[DFT (r2SCAN)] cubic yttrium oxide (#206), complex of a vacant Y site and Hf replacing Y (VY–HfY), -2 charge state, at the Y site coordinated by 6 O (2.28 Å) and the one coordinated by 6 O (2.25–2.33 Å): Bader charge of one Y atom 5.2 Å from the defect center = 2.19 e